Simulation summary

Within DFT (r2SCAN), an O atom (bonded to 1 In and 3 Zn; 3.88 Å from the defect) at an O vacancy (charge +2; the missing O was bonded to 2 In and 2 Zn; nearest metals Zn at 1.9 Å, Zn at 2.3 Å, In at 2.3 Å, In at 3.0 Å and Zn at 3.3 Å) in underdense amorphous InGaZnO4 of density 4.75 g/cm³ (remark: not checked against measurements; a learned potential made the glass; the structure isn't a minimum in HSE06; includes a lasting rearrangement of the glass; without the cell's charged background, about 0.2 eV higher per unit of positive charge; with the core hole its sign may differ) is found to have an O 1s binding energy shift in the initial-state approximation, relative to the O mean in the pristine film of 0.37 eV and an initial-state O 1s core-level shift (CLS) from the same atom's binding energy in the pristine structure of -0.03 eV.